{"compound": "beta-gallium sesquioxide", "system": "Na_Ga, Ga site with CN = 6, q = -2, Cs defect geometry", "method": "RPBE at r2SCAN's lattice", "shortest defect bond length d_Na-O from a single-k-point calculation in the 80-site supercell [Å]": 2.096}